[SevenNet-l3i5 (machine-learned potential)] Ge3SiSn2 [P3m1, No. 156], neutral missing Sn atom (v(Sn)) (site 2 of 2), 24-atom supercell, referenced to the pure elements: defect formation energy = 1.29 eV
[r2SCAN+D3(BJ)-ATM] CGeSi2 [P3m1, No. 156], neutral Ge antisite on the C site (Ge(C)) (site 2 of 2), 32-atom supercell, referenced to the pure elements: defect formation energy = 0.19 eV
[LDA] HfO3Zn [R32, No. 155], neutral F interstitial defect (F(i)), 40-atom supercell, referenced to the pure elements (remark: doubtful: it includes the strain energy of another functional's geometry): defect formation energy = -0.78 eV
[PBE] AgCuLa2Sb4 [P-4m2, No. 115], neutral Ag antisite on the Sb site (Ag(Sb)) (site 2 of 3), 32-atom supercell, referenced to the pure elements: defect formation energy = 0.73 eV